At the rev-vdW-DF2 on r2SCAN+rVV10 geometries level, one He atom on free-standing graphene with a trivacancy (remark: r2SCAN+rVV10 missed its lab check on the few such cases measured; partly strain, at r2SCAN+rVV10's lattice constant) shows a permeation TS energy (gas-phase reference) of 1.48 eV.

According to rev-vdW-DF2 on r2SCAN+rVV10 geometries, one H2 molecule on freestanding 1H-MoS2 monolayer with a Mo-centred vacancy complex that removes all six bonded S (remark: r2SCAN+rVV10 missed its lab check on the few such cases measured; the empty opening is metastable; one such state, which may not be the lowest) has a ΔE for dissociative chemisorption from the free gas of -2.27 eV.

According to RPBE-D3(0) on r2SCAN+rVV10 geometries, one H2 molecule on free-standing graphene with a 16-atom hole (four rings, fused as in pyrene) whose 10 rim atoms are replaced by O (remark: r2SCAN+rVV10 missed its lab check on the few such cases measured; partly strain, at r2SCAN+rVV10's lattice constant; only a gas that has settled in a well meets a barrier) has a permeation TS energy (gas-phase reference) of -0.047 eV.

According to rev-vdW-DF2 on r2SCAN+rVV10 geometries, one O2 molecule on free-standing monolayer h-BN with a four-atom pore (one N and its three nearest neighbours) whose 6 edge atoms are each terminated by one H (remark: r2SCAN+rVV10 missed its lab check on the few such cases measured; partly strain, at r2SCAN+rVV10's lattice constant) has a permeation TS energy (gas-phase reference) of 0.87 eV and an energy barrier Eb for crossing the membrane from the physisorption well of 1.00 eV.